First-principles data

[r2SCAN] MgZrRh₂(10-11) surface [P6₃/mmc]: work function = 3.44 eV
[r2SCAN] Rh₂CuGa₄(11-20) surface [R-3m]: work function = 4.73 eV
[r2SCAN] Mn₂GaB₂(041) surface [Cmmm]: work function = 4.58 eV
[r2SCAN] Pt₅Ga₃(310) surface [Cmmm]: work function = 4.65 eV